Computed values

| crystal | space group | system | functional | surface energy [J/m2] |
|---|---|---|---|---|
| Cu2 Ge1 Te3(010) surface | Imm2 | 12.6-Å-thick slab | PBEsol | 0.38 |